Computed values

With PBEsol, we obtain for ordered Cs1.5Rb0.5CuP (space group Pm) (remark: doubtful) a total (electronic + ionic) dielectric constant of 13.9. Calculations on LuSc3O6 (space group R-3) with PBEsol yield a total (electronic + ionic) dielectric constant of 17.7.